DFT results

At the DFT-HSE06 level, LuCu5 [F-43m] (r2SCAN structure) shows a vF (Fermi-surface average) of 5.70 ×10⁵ m/s.
At the ωB97X-D3(BJ) level, gaseous Ir(CH2CHCH2)(SiH2Cl)Cl(CO)3 shows an electric dipole moment of 3.98 D.
At the DLPNO-CCSD(T)/CBS//B3LYP-D4 plus ωB97M-V/SMD solvation level, the aqueous cleavage of the Si-Si bond of Si(NH2)3-SiH3 (a cluster model of silicon-rich nitride) by HF (3 further explicit waters, etchant at 1 mol/L, associative path) (remark: this method missed its lab check; probably overstates the barrier, as another protonated group would leave first) shows a largest free energy barrier at 25 °C measured from the reactants or any preceding on- or off-pathway minimum of 70.3 kJ mol⁻¹ and a log10 of the pseudo-first-order Eyring rate constant per bond in s⁻¹ at 25 °C and 1 mol/L etchant of 0.5.
At the RPBE ΔSCF on r2SCAN+rVV10 geometries level, an F atom (in F3Si; bonded to Si, and to Ru of the surface) of reacted SiF4 (split into F3Si (on Ru) and F (on Al and Ru)) on pristine RuAl (110) facet (coverage 1.00 per nm²) (remark: not checked against measurements; other products may be lower) shows a F 1s core-electron binding energy shift (ΔCEBE) relative to F bound to Si in an isolated SiF4 molecule once the adsorbate-free substrate's work function is added of -4.63 eV.
At the CCSD(T)//ωB97X-D3(BJ) level, the gas-phase dissociative electron attachment e⁻ + nBuNH2 → nBu⁻ + NH2 (parent molecule: butylamine) (remark: not checked against measurements) shows a thermochemical reaction threshold ΔE(0 K) of 3.57 eV.
According to scalar-relativistic ωB97M-V, an isolated pair of neutral C and Zn atoms (lowest electronic state found, head-on collision, by centre-of-mass energy) (remark: not checked against measurements) has a classical turning point at 1000 eV of 0.3534 Å and a classical turning point at 3000 eV of 0.2171 Å.
At the a collision-limit estimate on ωB97M(2)//PBE0-D3(BJ) level, the gas-phase reaction GeMe2(NMe2)2 → GeMe(NMe2)2 + Me (remark: not checked against measurements) shows a log₁₀ of the upper-bound high-pressure-limit rate coefficient in s⁻¹ at 200 °C of -17.5, a log₁₀ of the upper-bound high-pressure-limit rate coefficient in s⁻¹ at 300 °C of -11.2 and a log₁₀ of the upper-bound high-pressure-limit rate coefficient in s⁻¹ at 400 °C of -6.7.
According to rev-vdW-DF2 on r2SCAN+rVV10 geometries, one Ta atom on free-standing monolayer 1H-WS2 with a vacancy of one W and three of its S neighbours (cut from the upper face) (remark: not checked against measurements; leaving the opening costs more) has a through-sheet diffusion barrier from above, starting at the landing site of 0.00 eV and a through-sheet diffusion barrier from below, starting at the landing site of 0.98 eV.
According to r2SCAN + Boltzmann transport with a constant mean free path, cubic Li2PtSb [F-43m] (r2SCAN structure) (remark: this method missed its lab check) has an apparent carrier conc. n_Hall at 295 K (from magnitude of avg. RH) of 2.45 ×10²² cm⁻³ and a 295 K Hall mobility per nm of MFP of 2.19 cm²/Vs.
At the HSE06 on r2SCAN geometries level, an O atom (bonded to 1 In, 1 Ga and 2 Zn; 3.07 Å from the defect) at an O vacancy (charge +2; the missing O was bonded to 1 In, 2 Ga and 1 Zn; nearest metals Ga at 2.3 Å, In at 2.4 Å, Ga at 2.5 Å, Ga at 2.8 Å and Zn at 2.9 Å) in InGaZnO4 with an amorphous structure (remark: such values missed their lab check; a learned potential made the glass) shows a ¹⁷O C_Q of 3.21 MHz.
At the r2SCAN+rVV10 level, the reaction NH2* + H* → NH3(g) (recombinative desorption) at two neighbouring top atoms (Ga-NH2 and Ga-H) on otherwise hydrogen-covered (0001) face of GaN subjected to +1.5% strain parallel to the surface (H on three top atoms in four, 1.08 nm² cell) shows a d(N–H) at the TS (bond formed) of 1.43 Å, a d(Ga–H) at the TS (bond cleaved) of 1.81 Å, a d(Ga–N) at the TS (bond cleaved) of 1.93 Å and a lower limit of the transition-state imaginary frequency of 1195 1/cm.
According to HSE06 on r2SCAN geometries, an O atom (neighbours Ga at 1.89 Å (which has 4 O), In at 2.14 Å (5 O), In at 2.26 Å (5 O), Zn at 2.28 Å (4 O); 2.5 Å from the defect) at an O vacancy holding one H (charge +1; as H on metal; the missing O was bonded to 2 In, 1 Ga and 1 Zn; nearest metals In at 2.1 Å, Zn at 2.2 Å, In at 2.2 Å, Ga at 2.4 Å and In at 3.6 Å) in a-InGaZnO (In:Ga:Zn = 10:1:1) (remark: such values missed their lab check; a learned potential made the glass) has a ¹⁷O C_Q of -3.22 MHz and an asymmetry ηQ of the quadrupole coupling tensor of 0.57.
At the HSE06+rVV10 on r2SCAN+rVV10 geometries level, one Sb atom on free-standing pristine monolayer 1H-MoS2 (remark: not checked against measurements) shows a penetration barrier through the sheet from the landing site of 5.39 eV.
According to transition-state theory on optB88-vdW//r2SCAN+rVV10, the reaction O-H* + HfCl4 → O-HfCl3* + HCl at a full inhibitor layer of ethanethiol (bound by EtSH + OH* → C2H5S* + H2O; 3.3 per nm²) on amorphous HfO2 surface bearing 6.7 OH groups per nm² (1.19 nm² cell, gas at 10 Pa) (remark: not checked against measurements; from a constrained structure, not a true saddle; one patch of a glass that a learned potential made; with estimated vibrations) has an activation energy of the reaction from the adsorbed state, from the local Arrhenius slope at 250 °C of 0.59 eV, a common logarithm of the forward reaction rate coefficient (per second, from the adsorbed state) at 250 °C of 7.4 and a base-10 logarithm of the reactive sticking coefficient, 250 °C of 0.0.
At the optB88-vdW//rev-vdW-DF2 level, the dissociation of adsorbed CH3C(O)CHC(CH2)O into adsorbed CH3CCHC(CH2)O and O on the Co/Si-terminated CoSi(100) surface (remark: the same calculation in rev-vdW-DF2 missed its lab check) shows an Ea from the adsorbed reactant of 1.38 eV.
According to CCSD(T)//ωB97X-D3(BJ), the gas-phase dissociation Si(allyl)Me3 → Si(allyl)Me2 + CH3 (remark: not checked against measurements) has a ΔE_diss(0 K) of 3.90 eV.
At the PBE0-D3(BJ) level, the gas-phase reaction BCl2(O2CH) → BCl2 + O2CH (remark: not checked against measurements) shows a bond dissociation enthalpy at 298 K of 513.8 kJ mol⁻¹ and a molar reaction entropy Δ_rS_m at 298 K and 1 bar of 168 J/(mol K).
At the r2SCAN ΔSCF on r2SCAN+rVV10 geometries level, an O atom (bonded to P, and to Si of the surface) of intact adsorbed BuPO3H2 on dried a-SiO2 slab with a free OH coverage of 1.4 nm⁻² and strained Si exposed at the surface (coverage 0.69 per nm²) (remark: its lab check passed, but had no case like this; one small patch, and a learned potential made the glass; the surface is metastable, as it has a lower form; at best metastable, as a reacted form is lower) shows a binding energy Eb of the oxygen 1s level with respect to the vacuum level of the surface without adsorbates (calibrated to one measured line) of 539.08 eV, an O 1s BE shift from the substrate signal of 0.91 eV, an initial-state contribution to the O 1s core-level shift relative to the substrate peak of 0.95 eV and a ΔBE_final(O 1s) vs. substrate peak of -0.04 eV.
At the HSE06 on r2SCAN geometries level, a Ga atom (bonded to 4 O; to 5 O without the defect; 2.23 Å from the defect) at an O vacancy (charge +2; the missing O was bonded to 3 Ga; nearest metals Ga at 2.0 Å, Ga at 2.2 Å, Ga at 2.4 Å, Zn at 3.1 Å and Ga at 3.1 Å) in amorphous oxide of Ga and Zn in the atomic ratio 2:1 (remark: such values missed their lab check; a learned potential made the glass) shows a ⁷¹Ga QCC (C_Q) of -14.4 MHz.
At the PBE0-D3(BJ)/SMD//B3LYP-D4 level, H3PO4-induced Si–O bond scission in Si(CH3)3–OH (low-k OSG cluster model) in water (3 further explicit waters, etchant at 1 mol/L, direct path with no adduct) (remark: this method missed its lab check) shows a reactant-complex free energy at 25 °C, referenced to the free reactants of 15.4 kJ mol⁻¹ and a Gibbs free energy change from the separated reactants to the product complex at 25 °C of -4.0 kJ mol⁻¹.
At the B2GP-PLYP-D3(BJ)//ωB97X-D3(BJ) level, the gas-phase dissociative electron attachment e⁻ + P(OMe) → P⁻ + OCH3 (remark: not checked against measurements) shows a thermochemical reaction threshold ΔE(0 K) of 2.61 eV.
At the DFT-PBEsol level, wurtzite GaN alloyed with Lu at 33.3% of the cation sites (stress-free, one quasi-random Ga32Lu16N48 cell) (remark: not checked against measurements) shows a static dielectric constant perpendicular to c at fixed strain of 11.03 and a static relative permittivity εr along c at constant strain of 13.62.
According to DFT-HSE06, one added water molecule (whole or as two hydroxyls) in amorphous In-Zn oxide (In:Zn = 5:1) (mean over sites beside voids, Fermi level at the conduction band minimum, against water vapour) (remark: a learned potential made the glass; not checked against measurements, and a related check on crystals missed; without dispersion) has a formation energy (charge 0, as two hydroxyls) of -1.17 eV and a formation energy (charge 0, as a whole molecule) of -0.45 eV.
At the LAK ΔSCF on r2SCAN geometries level, a Ga atom (with a share of the trapped electrons; neighbours O at 1.82, 1.88 and 1.89 Å; nearest metal Ga at 2.59 Å; 1.58 Å from the defect) at an O vacancy (charge 0; the missing O was bonded to 2 Ga and 1 Zn; nearest metals Ga at 1.4 Å, Ga at 1.6 Å, Zn at 1.7 Å, Zn at 3.3 Å and Zn at 3.4 Å) in amorphous oxide of Ga and Zn in the atomic ratio 1:5 (remark: not checked against measurements; a learned potential made the glass) shows a Ga 2p XPS binding energy shift vs. the mean over Ga atoms in the defect-free film of 0.07 eV.